We ran DFT (LDA) on a Bi_{Ge} center (next to 3 Ge and 1 Si) in ordered Si0.5Ge0.5 (#11) (+2% equibiaxial strain in (001) ∥ cubic {110}, replacing 1 in every 16) (remark: doubtful: it includes the strain energy of another functional's geometry) and found that its substitution energy E_sub is 1.2 eV.
When the (11-20) facet of NbTiC (#156) (slab thickness = 6.1 Å) is calculated with DFT (r2SCAN), the surface energy per unit area is 3.0 J m⁻².